DFT-r2SCAN gives MgZn2O3 (space group P3m1) (under biaxial strain of +2% in the (0001) plane) a lattice constant a of 3.292 Å, a lattice constant c of 7.759 Å, a density of 4.631 g/cm³, a mean distance to the nearest neighbour of 1.981 Å, a shortest distance from Zn to its first shell of neighbours of 1.982 Å and a longest distance from Zn to its first shell of neighbours of 2.001 Å. rVV10 gives Ta2NbGeSi5 (space group C2) (remark: doubtful: it includes the strain energy of another functional's geometry) a formation energy of -0.30 eV per atom. SOGGA gives Sc2FeRuIn2 (space group Amm2) (uniaxial strain ∥ [100]: +2.4%) an energy relative to the unstrained cell of 5.077 meV/atom and a uniaxial stress, positive in tension of 3.984 GPa. DFT (LDA) gives Rb2VCl3F (space group Immm) (remark: not the ground state) a largest spin moment on one atom of 3.054 μB. HSEsol gives Mn2BiS (space group C2/m) a net magnetic moment of 2.32 μB per atom. PET-OMat-S (machine-learned potential) gives La3In2 (space group Immm) a lowest optical phonon at the zone centre (negative if imaginary) of 30.77 cm⁻¹. DFT-r2SCAN predicts that barium gallate (space group P2_1) has a mean electron effective mass of 0.38 electron masses. HSE12s+SOC gives HfNbC2 (space group R3m) a calculated band gap of 0.00 eV. OFR2 predicts that Ga2PN (space group P4/mmm) (-1.2% biaxial strain in the (001) plane) has a density of states within about 0.2 eV of the Fermi level of 0.403 states/eV per atom, a mean Fermi velocity of 5.484 10⁵ m/s, an energy relative to the unstrained cell of 2.888 meV/atom and a mean in-plane stress, positive in tension of -3.912 GPa. DFT-r2SCAN predicts that LiHf2N3 (space group P-3m1) has a volume of 11.4 Å³ per atom. DFT-r2SCAN gives KLaAg2I6 (space group R3) a formation energy of -1.27 eV per atom. PBEsol+DMFT predicts that CaRu2As2 (space group I4/mmm) has a largest lasting moment of a d shell in the paramagnet of 0.048 μB, a largest instantaneous moment of a d shell of 1.439 μB and a mass enhancement of the quasiparticles of 1.100. DFT-PBEsol gives GaAl3P2Sb2 (space group P-4m2) a bulk modulus of 68 GPa. DFT-HSE06 predicts that beta1-trinickel silicide (+2% strain along the [110] axis, no transverse cell relaxation) has a lowest optical phonon at the zone centre (negative if imaginary) of 182.3 cm⁻¹. DFT-PBEsol predicts that LaIr3Cu2 (space group P6/mmm) has a resistivity times mean free path, ρλ (in the basal plane) of 15.83 10⁻¹⁶ Ω m², a resistivity times mean free path, ρλ (along c) of 12.01 10⁻¹⁶ Ω m², a Poisson's ratio (Hill average) of 0.317, a longitudinal speed of sound in a polycrystal of 4.704 km/s, a transverse speed of sound in a polycrystal of 2.433 km/s and an elastic Debye temperature of 319.4 K. BLYP gives Ca2AuO2Br (space group R-3m) a bulk modulus of 57 GPa. GLLB-SC predicts that InAl3As4 (space group Pmm2) has a calculated band gap of 2.28 eV. DFT-HSE06 gives ordered BaS0.25Se0.75 (space group P4/mmm) a lowest optical phonon at the zone centre (negative if imaginary) of 40.57 cm⁻¹. DFT-r2SCAN predicts that SrOsIrSe6 (space group P312) (remark: doubtful: it relaxed to a cell whose proportions differ from the given one's by over 8%; without LO-TO splitting) has a highest zone-center phonon frequency of 228 cm⁻¹. rigid-ion Morse (force field) gives TiGeO4 (space group Cmmm) (uniaxial strain ∥ [001]: +1.5%) a volume of 10.0 Å³ per atom. PET-MAD-S 1.6 (machine-learned potential) gives Ti4RuPd (space group P4/mmm) (under biaxial strain of -3% in the (001) plane) an energy relative to the unstrained cell of 11.56 meV/atom and a mean in-plane stress, positive in tension of -3.741 GPa. r2SCAN+D3(BJ)-ATM gives ScSbTi4O11 (space group Cm) (remark: doubtful) a mean electron effective mass of 1.48 electron masses. DFT-HSE06 predicts that SrGeTe2 (space group R-3m) has a calculated band gap of 2.03 eV. DFT-r2SCAN predicts that MgY2HfO6 (space group R3) has a volume of 12.7 Å³ per atom.